First-principles data

reaction TiN* → Ti* + N* on N/Ti-terminated TiN(100) by rev-vdW-DF2 → Ti–N distance in the transition state, breaking bond 3.34 Å, rigid-slab imaginary frequency at the first-order saddle point, given as a positive number 68 cm-1, q$_{ads}$(TS), net Bader charge -0.24 e, ZPE difference between transition state and initial state -0.02 eV